[r2SCAN meta-GGA] Cs2KAs (F-43m, #216): ρ_calc = 3.98 g/cm³, E_coh per atom = 1.68 eV atom⁻¹
[r2SCAN meta-GGA] WFe4Al2Si (P4/mmm, #123): ρ_calc = 8.88 g/cm³, E_coh per atom = 4.99 eV atom⁻¹, N(EF) = 0.04 per eV per atom
[r²SCAN+rVV10] Mg5NiMnO8 (Immm, #71): ρ_calc = 4.18 g/cm³, formation energy ΔEcp relative to the most competing phases = 4 meV atom⁻¹, E_coh per atom = 5.31 eV atom⁻¹
[r2SCAN meta-GGA] YGe2 (Cmcm, #63): ρ_calc = 6.03 g/cm³, formation energy ΔEcp relative to the most competing phases = 33 meV atom⁻¹, E_coh per atom = 4.61 eV atom⁻¹, N(EF) = 0.43 per eV per atom
[r2SCAN meta-GGA] BaBe5P4 (I-4m2, #119): ρ_calc = 3.27 g/cm³, E_coh per atom = 4.04 eV atom⁻¹
[r2SCAN meta-GGA] SmRhPb (P-62m, #189): ρ_calc = 11.32 g/cm³, formation energy ΔEcp relative to the most competing phases = -92 meV atom⁻¹, N(EF) = 0.61 per eV per atom
[r²SCAN+rVV10] CrF4 (Fdd2): ρ_calc = 3.40 g/cm³, formation energy ΔEcp relative to the most competing phases = 101 meV atom⁻¹, E_coh per atom = 4.09 eV atom⁻¹ [experimental value: CrF4 (amorphous): density 2.89 g/cm³]
[r²SCAN+rVV10] RbMn2AlO6 (R-3, #148): ρ_calc = 3.79 g/cm³, formation energy ΔEcp relative to the most competing phases = 9 meV atom⁻¹, E_coh per atom = 5.29 eV atom⁻¹
[r2SCAN meta-GGA] MgAl2S4 (Pc): ρ_calc = 2.20 g/cm³, formation energy ΔEcp relative to the most competing phases = 7 meV atom⁻¹, E_coh per atom = 4.35 eV atom⁻¹
[r²SCAN+rVV10] ordered Mg0.5Cd0.5Se0.25S0.75 (P-4m2, #115): ρ_calc = 3.80 g/cm³, formation energy ΔEcp relative to the most competing phases = 38 meV atom⁻¹, E_coh per atom = 3.47 eV atom⁻¹
[r2SCAN meta-GGA] HfCuGe (P63/mmc, #194), no spin: ρ_calc = 11.00 g/cm³, E_coh per atom = 5.19 eV atom⁻¹, N(EF) = 0.314 per eV per atom
[r2SCAN meta-GGA] TiNi4As2 (P42/mnm, #136): ρ_calc = 8.12 g/cm³, formation energy ΔEcp relative to the most competing phases = 35 meV atom⁻¹, E_coh per atom = 4.58 eV atom⁻¹, N(EF) = 0.70 per eV per atom
[r²SCAN+rVV10] IrBi2 (P21/c, #14): ρ_calc = 13.68 g/cm³, formation energy ΔEcp relative to the most competing phases = -14 meV atom⁻¹, E_coh per atom = 4.29 eV atom⁻¹, N(EF) = 0.07 per eV per atom
[r2SCAN meta-GGA] Ba2InS3Cl (Cmc21, #36): ρ_calc = 3.92 g/cm³, formation energy ΔEcp relative to the most competing phases = 60 meV atom⁻¹, E_coh per atom = 4.32 eV atom⁻¹
[r2SCAN meta-GGA] Tc(SeO3)2 (Pa-3, #205): ρ_calc = 4.39 g/cm³, formation energy ΔEcp relative to the most competing phases = -43 meV atom⁻¹, E_coh per atom = 4.22 eV atom⁻¹
[r²SCAN+D4] Lu(OH)3·H2O (P1): ρ_calc = 4.84 g/cm³, formation energy ΔEcp relative to the most competing phases = 59 meV atom⁻¹